Compound & Space group & System & Theory & Computed Eg [eV] \\
\hline
Al2CS & P-4m2 & - & GW (G0W0 from r2SCAN) & 1.4 \\
Ba2ZrGeO6 & Fm-3m & with the lattice vectors of Ba2ZrSnO6 & DFT (LDA) & 3.1 \\
Cd3Hg2SeTe4 & R3m & - & hybrid DFT (HSE06) & 0.6 \\
ScAg5Si & P4/mmm & - & rSCAN & 0.0 \\